Calculated properties

compound & symmetry & case & method & remark & result \\
\hline
polar orthorhombic HfO$_2$ (space group 29) with cation-site Cr at 12.5% and compensating O vacancies on 3.12% of the O sublattice & - & σ = 0, one Hf$_{28}$Cr$_4$O$_{62}$ SQS supercell, coherent polarization reversal with polar/spacer layer exchange & LDA & not checked against measurements & energy of the switched state relative to the initial state, with the dopant sites unchanged 38.7 meV per formula unit; ½ΔP on switching, c-axis component 46.9 μC cm⁻² \\
Sb$_2$Te$_3$ & - & primary knock-on tellurium atom, tetradymite, 140-atom cell, T = 0 K, lattice relaxed with r2SCAN+rVV10, knock-on atom with 3 Sb neighbours, launched along [0.09 0.91 -1 0.08], 16° from pointing straight at a bonded neighbour, 0.8 Å miss distance from the Sb atom 2.9 Å ahead, one MD trajectory, recoil energy 17.2 eV & RPBE on r2SCAN geometries & not checked against measurements & total formation energy of the relaxed residual defects 1.13 eV \\
gas-phase dissociative electron attachment e⁻ + ScH(NMe2)2 → Sc(NMe2)2⁻ + H & - & - & B2GP-PLYP-D3(BJ)//ωB97X-D3(BJ) & not checked against measurements & 0 K thermochemical threshold energy 2.56 eV \\
amorphous In-Ga-Zn-O (In:Ga:Zn = 3:1:1) & - & In atom (bonded to 6 O; 2.80 Å from the defect) at an O vacancy with one H 2.8 Å away (charge -1; as H on metal; the missing O was bonded to 3 In and 1 Ga; the metals nearest to the vacant site are Ga at 1.4 Å, In at 2.0 Å, In at 2.5 Å, In at 3.6 Å and Ga at 3.9 Å) & r²SCAN & not checked against measurements; a learned potential made the glass; metals trap two of the electrons, and in HSE06 such forms are almost never as stable as charge +1; without the cell's charged background, about 0.2 eV higher per unit of positive charge; with the core hole its sign may differ & initial-state In 1s core-level shift (CLS) from the mean In binding energy in the defect-free film 0.02 eV; initial-state contribution to the In 1s binding energy shift, referenced to the same atom with no defect present -0.17 eV \\
HfN & Fm-3m & interstitial Os & optB86b-vdW on r2SCAN geometries & not checked against measurements; it pushes an atom of N off its site & E$_{sol}$(Os) vs. bulk Os 10.47 eV \\
monoclinic ZrO$_2$ & P2$_1$/c, No. 14 & Si incorporated on the Zr sublattice neighboring F incorporated on the O sublattice, charge state 0, total spin 1/2, O site with CN = 4 (avg. O–Zr 2.21 Å), point group ≈ C1 & PBEsol on HSE06 geometries & this charge is never the stable one & total fluorine spin population 0.05 electrons; total oxygen spin population 0.31 electrons; total silicon spin population 0.56 electrons; total zirconium spin population 0.07 electrons \\
CHOH(ad) on an Ir(211) slab preloaded with 1.6 acac ligands per nm² & - & 1.82 nm² cell, acac: acetylacetonate & optB88-vdW//rev-vdW-DF2 & the same calculation in rev-vdW-DF2 missed its lab check on clean surfaces; the layer has a lower arrangement that the search missed; the search may have missed a lower arrangement of the layer & formation energy referenced to gas-phase CH$_4$, H$_2$O and H$_2$ 0.46 eV \\
Nb_6 on clean α-Al$_2$O$_3$(0001) & - & unreacted with the surface & r2SCAN+rVV10 & this method missed its lab check; the flat form isn't level & energy change on going from the flat-lying to the heaped or upright form -0.22 eV \\
fluorine-terminated (0001) surface of α-quartz SiO$_2$ (9.7 F atoms per nm²) & - & etch step (*O)SiF3 + ClF3(g) → *OClF2 + SiF4(g) (ClF3 breaking the last Si-O back bond; once the site has reacted with 1 HF), cell area 1.44 nm² & r2SCAN+rVV10 & the saddle covers only a later part of the step & Si-F distance at the transition state (a bond that the reaction forms) 1.64 Å; O-Cl distance at the transition state (a bond that the reaction forms) 2.04 Å; scissile F–Cl bond length in the transition structure 2.29 Å; scissile Si–O bond length in the transition structure 2.21 Å \\
monoclinic HfO$_2$ & P2$_1$/c, No. 14 & Sc incorporated on the Hf sublattice neighboring C incorporated on the O sublattice, charge +1, spin 1, on the O site with 3 Hf at a mean 2.08 Å, about C1 symmetry, nucleus: Hf with 7 O at 2.03 to 2.32 Å, 3.16 Å from the atom with the most spin & DD-PBE0 on HSE06 geometries & the ground state is unsure; the isotropic part lacks core polarization & Hf-177 isotropic HFCC 17.2 MHz; ¹⁷⁷Hf dipolar HFC A$_{dip}$ (A∥ = A$_{iso}$ + 2A_dip) 1.20 MHz \\
reaction of ReCl$_5$ with H$_2$O$_2$ to form Re(OOH)Cl$_4$ and HCl in the gas phase & - & - & PW6B95-D3(BJ)//ωB97X-D3(BJ) & the same calculation in ωB97M-V missed its lab check on activation energies; strong spin-orbit coupling is left out & H(TS) − H(separated reactants) at 298 K on the triplet (S = 1) surface 15.4 kJ mol⁻¹ \\
a shorted capacitor of polar (Pca21) Hf0.5Zr0.5O2 (001) between Si-ended CoSi2(001) electrodes & - & 8 cation planes thick, ordered alloy, fluorite-type CoSi2 strained to fit the film, abrupt single-domain model, polarization counted from cubic fluorite, with 1/2 O added for each outermost cation at its top interface, polarized away from the top interface, planes counted from the interface that the polarization points away from & r2SCAN+rVV10 & not checked against measurements; the electrode is strained by up to 5.1% & layer-projected DOS at the Fermi energy, cation layer 1 0.031 per eV per cation; layer-projected DOS at the Fermi energy, cation layer 2 0.0016 per eV per cation; layer-projected DOS at the Fermi energy, cation layer 3 8.5e-05 per eV per cation; layer-projected DOS at the Fermi energy, cation layer 4 8.6e-06 per eV per cation; layer-projected DOS at the Fermi energy, cation layer 5 4.5e-05 per eV per cation; layer-projected DOS at the Fermi energy, cation layer 6 0.00061 per eV per cation \\
reaction Cu(hfac)(cod)* → Cu(CF3C(O)CC(CF3)O)(cod)* + H* on Al-terminated θ-CuAl2(001) precovered with 3.8 CH3 per nm² & - & 1.83 nm² cell, cod: 1,5-cyclooctadiene, hfac: hexafluoroacetylacetonate & rev-vdW-DF2 & this method missed its lab check on clean surfaces' barriers; the surface itself rearranges; a bond is so stretched that an adsorbate may be little more than its pieces; an adsorbed state may be short-lived; it may split as it lands; the search may have missed a lower arrangement of the layer & activation energy from the adsorbed reactant 2.51 eV \\
tetragonal SrTiO$_3$ & - & Mg incorporated on the Ti sublattice, net magnetization 0 μB (q = 0), 1 μB (q = -1), metastable geometry for q = -1 & DD-r2SCAN & one charge is never the lowest (negative U); depends on the cell's size; may include a distortion of the host itself; from an extrapolated curve; such values missed their lab check & reorganization energy in charge state 0, from the optimized geometry of charge state -1 3.70 eV; reorganization energy in charge state -1, from the optimized geometry of charge state 0 4.34 eV \\
gaseous AlFI2 & - & name: fluorodiiodoaluminium & binary-encounter-Bethe (BEB) theory on G0W0 levels//ωB97X-D3(BJ) & this method missed its lab check & maximum total electron-impact ionization cross section 13.9 Å² \\
B4 ZnO & - & N incorporated on the O sublattice neighboring N incorporated on the O sublattice, charge -1, Cs symmetry, atom: the defect's N with the shorter distance to its nearest Zn, with 4 Zn as neighbours & r²SCAN & - & largest principal self-force constant with all other atoms frozen 16.8 eV/Å²; second-largest eigenvalue of the single-atom Hessian (all other atoms frozen) 16.2 eV/Å²; self-force constant along the softest principal axis with the rest of the lattice frozen 12.6 eV/Å² \\
TiC & Fm$\bar{3}$m, No. 225 & vacancy-assisted Bi migration, Ti-site species + V_Ti pair, chemical-potential range cut off by elemental precipitation or spontaneous vacancies, stability against other compounds not imposed & RPBE on r2SCAN geometries & the same calculation in r2SCAN missed its lab check; a lower path may be missing; diffusion in real samples may be far faster & diffusion activation energy at the equilibrium vacancy concentration under Ti-rich conditions 6.44 eV; diffusion activation energy at the equilibrium vacancy concentration under C-rich conditions 5.94 eV \\
amorphous In-Ga mixed oxide with a molar In-to-Ga ratio of 2:1 & - & In atom (bonded to 5 O at 2.04 to 2.29 Å), quenched structure 5, no defects & HSE06 on r2SCAN geometries & such values missed their lab check, which had only other elements; a learned potential made the glass & ¹¹⁵In C_Q 256 MHz \\
tetragonal rutile SnO$_2$ & - & Cd incorporated on the Sn sublattice, lowest-energy structure taken separately for each charge & HSE & the supercell may bias an open shell's anisotropy; not checked against measurements & (0/-1) charge transition level above the VBM at -1.5% hydrostatic volume change 0.994 eV; (0/-1) charge transition level above the VBM at +1.5% hydrostatic volume change 0.864 eV; ε(0/-1) − E$_{VBM}$ at -2% biaxial (001) strain 0.992 eV; ε(0/-1) − E$_{VBM}$ at +2% biaxial (001) strain 0.725 eV; thermodynamic transition level ε(0/-1) relative to the valence band maximum, uniaxial stress along [100] giving -1% strain 0.954 eV; thermodynamic transition level ε(0/-1) relative to the valence band maximum, uniaxial stress along [100] giving +1% strain 0.921 eV \\
polar orthorhombic ZrO$_2$ (space group 29) with cation-site Lu at 6.25% and compensating O vacancies on 1.56% of the O sublattice & - & film constrained in plane to the (001) net of the polar phase, biaxially strained by -2%, own lowest-energy orientation, alloy modeled by one Zr$_{30}$Lu$_2$O$_{63}$ SQS & LDA & not checked against measurements & minimum pseudocubic lattice parameter 4.926 Å; middle pseudocubic lattice parameter 5.111 Å; longest pseudocubic axis 5.242 Å \\
product complex of the gas-phase protolysis Rh(EtCp)(chd) + HCl → Rh(chd)Cl + EtCpH & - & singlet; EtCpH: 1-ethylcyclopentadiene, chd: 1,3-cyclohexadiene & ωB97X-D3(BJ) & - & S$_{rel}$ (298 K, 1 bar, separated reactants as zero) -156.7 J/(mol K); Hirshfeld fragment charge (first reactant) 0.32 e \\
NH$_3$* → NH$_2$* + H* on EtCp-precovered Rh(211) (1.7 EtCp/nm²) & - & supercell area of 1.78 nm² & RPBE//rev-vdW-DF2 & not checked against measurements & reaction energy for separately adsorbed reactants and products -0.33 eV \\
Bi_i in amorphous Ti$_{35}$Al$_{15}$N$_{50}$ & - & inserted into the largest voids, then relaxed, average over sites & PBEsol on r2SCAN geometries & the same calculation in r2SCAN missed its lab check; a learned potential made the glass; a lower path may be missing; the glass settled further at some sites; other atoms move most in some hops; single hops understate the barrier to diffusion & lowest barrier for a single hop 2.36 eV; solution energy at the easiest hop's saddle against bulk Bi 3.97 eV \\
2H-AlN & - & Ti incorporated on the Al sublattice neighboring Hf incorporated on the Al sublattice, charge state 0, total spin 1, approximate point group C1 & PBEsol on HSE06 geometries & - & total aluminum spin population 0.23 electrons; total hafnium spin population 0.29 electrons; total nitrogen spin population 0.38 electrons; total titanium spin population 1.10 electrons \\
Al$_3$O$_3$N in non-crystalline form & - & reaction Al-N + H2 → Al-H + H-N of one molecule with one Al-N bond, at one 2.04 Å bond picked for a low transition state, with the attacked Al bonded to 1 O and 3 N, and the leaving N to 4 Al at angles of 107°, 110° and 112° to the bond, before the molecule comes & r2SCAN+rVV10 & a learned potential made the glass & Bader charge on the attacked Al atom 2.42 e; AIM charge on the departing nitrogen atom -2.37 e \\
hydroxylated (001) surface of anatase TiO$_2$ with 4.7 terminal OH groups per nm² & - & C atom (in C4H13N2OTi; bonded to 3 H and N; one of 4 alike) of the adsorbed product of the step O-Ti(NMe2)3* + H2O → O-Ti(NMe2)2(OH)* + HNMe2 (earlier: Ti(NMe2)4 binds at O-H and loses NMe2 as HNMe2), surface coverage 0.78 nm⁻² & HSE06 ΔSCF on r2SCAN+rVV10 geometries & not checked against measurements; the real surface's full reconstruction is left out; the product may have lower forms & C 1s core-level shift vs. C bonded to 3 H and N in gas-phase Ti(NMe2)4, averaged over 8 such atoms -0.03 eV \\
dissociation of adsorbed SiH$_3$Cl into SiH$_2$Cl* and H* on the Co/Si-terminated (100) surface of CoSi at a Cp precoverage of 1.9 nm⁻² & - & supercell area of 1.56 nm² & optB88-vdW//rev-vdW-DF2 & the same calculation in rev-vdW-DF2 missed its lab check on clean surfaces' barriers & reverse reaction barrier with respect to separately adsorbed products 0.50 eV; TS energy vs. gas-phase reactant -1.15 eV \\
crystalline InAlP$_2$ (P-4m2) with 3.4×10²⁰ cm⁻³ of Cd impurities at 3.12% Al-site occupancy & - & chemically ordered alloy, periodic neutral impurities, r2SCAN lattice of the undoped host, spin-orbit coupling neglected & LAK on r2SCAN geometries & the same calculation in HSE06 missed its lab check & m$_{opt}$,c of the pristine host under rigid-band hole doping to the same carrier concentration 0.749 m₀; rigid-band basal-plane (⊥ c) hole optical mass of the dopant-free host at the same carrier concentration 0.591 m₀ \\
gaseous Co(MeCp)(chd) & - & name: (1,3-cyclohexadiene)(methylcyclopentadienyl)cobalt & ωB97M-V without VV10//ωB97X-D3(BJ) & not checked against measurements & electronic contribution to the mean static polarizability 23.0 Å^3 \\
MoN & Pnma & K migration by the vacancy mechanism, on Mo's site, paired with a vacancy of Mo, axes b < c < a & r²SCAN & not checked against measurements; the perfect host can distort, which makes this less sure; a structure wasn't relaxed in its final electronic state & E$_b$(solute–vacancy), with E$_b$ > 0 for attraction 0.98 eV \\
gaseous Sn(OH)(dmap) & - & name: (1-dimethylamino-2-propoxo)(hydroxo)tin & G0W0@ωB97X-D3(BJ)//ωB97X-D3(BJ) & not checked against measurements & binding energy of occupied level 14, counted from the highest, with levels of like energy grouped 15.7 eV; binding energy of occupied level 15, counted from the highest, with levels of like energy grouped 16.6 eV; binding energy of occupied level 16, counted from the highest, with levels of like energy grouped 17.4 eV; binding energy of occupied level 17, counted from the highest, with levels of like energy grouped 18.9 eV; binding energy of occupied level 18, counted from the highest, with levels of like energy grouped 20.5 eV; binding energy of occupied level 19, counted from the highest, with levels of like energy grouped 22.7 eV \\
Al$_2$SiO$_5$ in non-crystalline form & - & one H2O molecule, at one cell's bottleneck, in a ring of 5 Al, 3 Si and 8 O atoms, centred 1.45 Å from the nearest atom of the undisturbed glass, closest contact H to O 1.65 Å, at the transition state & r2SCAN+rVV10 & a learned potential made the glass; bonds of the glass change; for the intact gas, which may also react with the glass; one of the path's saddles is unconfirmed, so the barrier may be too low; a lower path may be missing & harmonic vibrational frequency of the guest's highest mode with the glass atoms frozen 3280 cm-1; harmonic vibrational frequency of the guest's 2nd highest mode with the glass atoms frozen 3160 cm-1; 3rd highest harmonic vibrational wavenumber of the guest in the rigid glass 1620 cm-1; 4th highest harmonic frequency from the guest-only partial Hessian 950 cm-1; 5th highest harmonic frequency from the guest-only partial Hessian 840 cm-1; 6th highest harmonic frequency from the guest-only partial Hessian 630 cm-1 \\